DFT results

V6CoNi (Pm-3), +3% uniaxial strain along [001]
functional: DFT (PBEsol)
DOS near EF (about ±0.2 eV): 1.066 states/eV per atom
strain energy: 11.28 meV/atom
uniaxial normal stress (compression negative): 9.959 GPa

In2GaAlO6 (Cm)
functional: DFT (PBEsol)
electron effective mass m*: 0.23 m₀